DFT results

r2SCAN predicts that tetragonal TaNbVRu in P4mm, #99 has an electron occupation of the 4d subshell per ruthenium atom of 7.3 and a ruthenium 4d band centre (filled states only, Fermi level at zero) of -3.19 eV.